crystal	symmetry	method	total magnetic moment per atom [Bohr magnetons per atom]
NpTe	Fm-3m	r2SCAN+rVV10	0.00
YCo2Si2	I4/mmm	r2SCAN	0.00
AlSbO4	I41md	r2SCAN	0.00
Be$_{5}$Zn$_{7}$AsP$_{7}$	#115	r2SCAN	0.00